DFT results

crystal, symmetry, case, method, remark, result
the aqueous cleavage of the Hf-N bond of HfF3-NH2 (a cluster model of the oxidised surface of a nitride of Hf) by HCl, -, "3 further explicit waters, etchant at 1 mol/L, its parts already together, a path on which the metal first binds the new group", r2SCAN-D4/SMD//B3LYP-D4, "this method missed its lab check; the change with temperature is unreliable; the metal has fewer neighbors than in many solids, so may react far more easily than its film; the metal may hold too few waters; ωB97M-V's barriers on metals are below measured ones", "log10 of the Eyring rate per bond in s⁻¹ (80 °C, 1 mol/L of preassociated etchant) 6.1"
bare amorphous HfO2, -, "Hf atom (in Cl3Hf; bonded to 3 Cl, and to 2 O of the surface) of reacted HfCl4 (split into Cl3Hf (on Hf and O) and Cl (on Hf)), coverage 0.84 per nm²", HSE06 ΔSCF on r2SCAN+rVV10 geometries, "not checked against measurements; one small patch, and a learned potential made the glass; other products may be lower; less sure for a transition metal in a compound", core-level Hf 4f7/2 binding-energy shift (relative to Hf bonded to 4 Cl in gaseous HfCl4) -1.92 eV
non-crystalline In–Ga–Zn oxide with [In]:[Ga]:[Zn] = 2:3:1, -, "O atom (bonded to 2 In and 1 Ga at 1.86 to 2.14 Å) (the 3rd highest in coupling of 3 such), quenched, defect-free, sample ID 3", r2SCAN with semicore states, such values missed their lab check; a learned potential made the glass, quadrupole coupling C_Q of ¹⁷O 3.73 MHz
AlOs, "Pm-3m, No. 221", "sodium diffusion via vacancies, on the Os sublattice, in a pair with one Os vacancy", PBEsol on r2SCAN geometries, not checked against measurements, solute-vacancy binding energy (positive if they attract) 0.39 eV
amorphous In-Ga oxide (In:Ga = 1:1), -, "Ga atom (with a share of the trapped electrons; neighbours O at 1.88, 1.90 and 1.94 Å; nearest metal In at 2.86 Å; 1.31 Å from the defect) at an O vacancy (charge 0; the missing O was bonded to 2 In and 2 Ga; nearest metals Ga at 1.3 Å, In at 1.9 Å, In at 2.2 Å, Ga at 2.6 Å and Ga at 3.6 Å)", r²SCAN, such values missed their lab check; a learned potential made the glass, quadrupole coupling C_Q of ⁷¹Ga -15.4 MHz; field-gradient asymmetry η 0.68
bare Ge(100) slab with p(2×2) dimer buckling, -, "Cl atom (in Cl3Si; bonded to Si; one of 6 alike) of the adsorbed product of the step Si2Cl6 → SiCl3* + SiCl3* (SiCl3 = trichlorosilyl), surface concentration Γ = 0.78 nm⁻²", PBEsol ΔSCF on r2SCAN+rVV10 geometries, "its lab check passed, but had no case like this; the product may have lower forms", "core-level Cl 2p3/2 binding energy (from the vacuum level of the adsorbate-free surface, calibrated to one measured line) 204.25 eV"
reaction Cu(P(CH3)3)(acac)* + H* → Cu(P(CH3)3)* + Hacac* on Al/Cu-terminated η2-CuAl(001) (axes b < c < a), -, "Hacac: acetylacetone (enol), acac: acetylacetonate", optB88-vdW//rev-vdW-DF2, "the same calculation in rev-vdW-DF2 missed its lab check; the path's real top is probably higher; only an estimate, as no saddle converged", activation barrier from the separately adsorbed reactants 1.63 eV
"HfO2:Gd,F (P21/c monoclinic) with 12.5% cation-site Gd and 6.25% anion-site F", -, "σ = 0, single SQS configuration, Hf28Gd4O60F4", r2SCAN+rVV10, not checked against measurements, shortest edge of the pseudocubic cell 5.165 Å; middle edge of the pseudocubic cell 5.217 Å; longest edge of the pseudocubic cell 5.317 Å
bixbyite In2O3, "Ia-3, No. 206", "point defect Mo_In, charge +1, spin 1, on the In site with 6 O at a mean 2.19 Å, about C2 symmetry, nucleus: In with 6 O at 2.17 to 2.27 Å, 3.38 Å from the atom with the most spin, mean of 2 alike", PBEsol on HSE06 geometries, the isotropic part lacks core polarization, isotropic ¹¹⁵In hyperfine coupling a 230 MHz; axial ¹¹⁵In hyperfine coupling b (A∥ = a + 2b) 1.51 MHz
non-crystalline In–Ga–Zn oxide with [In]:[Ga]:[Zn] = 3:2:1, -, "O atom (bonded to 2 In and 1 Ga; 3.15 Å from the defect) at interstitial H (charge -1; as H on metal; nearest metals In at 1.8 Å, Zn at 2.1 Å, Ga at 2.7 Å, Zn at 3.1 Å and Ga at 3.5 Å)", HSE06 on r2SCAN geometries, such values missed their lab check; a learned potential made the glass; usually not the lowest form at this charge, quadrupole coupling C_Q of ¹⁷O 5.90 MHz
hydroxylated monoclinic ZrO2(-111) surface (4.5 bridging OH/nm²), -, "N atom (in C16H41HfN4; bonded to 2 C and Hf; N-C 1.46 to 1.47 Å, N-Hf 2.03 Å) of reacted Hf(NEt2)4 (turned into C16H41HfN4 (with H from the slab, on O)), surface concentration Γ = 0.56 nm⁻²", HSE06 ΔSCF on r2SCAN+rVV10 geometries, "its lab check passed, but had no case like this; other products may be lower", "core-level N 1s binding energy (from the vacuum level of the adsorbate-free surface, calibrated to one measured line) 402.30 eV"
HfO4Zr, "Pc, No. 7", "Si_Hf-Si_Hf associate, polar orthorhombic phase, Hf and Zr in alternate (001) planes, charge +1, spin 1/2, about C1 symmetry, nucleus: O with 1 Si at 1.65 Å and 2 Zr at 2.18 to 2.34 Å, 2.56 Å from the atom with the most spin", HSE06, "a lower, rearranged state exists", isotropic ¹⁷O hyperfine coupling a -14.9 MHz; axial ¹⁷O hyperfine coupling b (A∥ = a + 2b) -9.30 MHz; quadrupole coupling eQVzz/h of ¹⁷O -4.31 MHz; field-gradient asymmetry η 0.36; net spin on the atom (in its Voronoi cell) 0.051 electrons; net s spin on the atom (in its PAW sphere) 0.002 electrons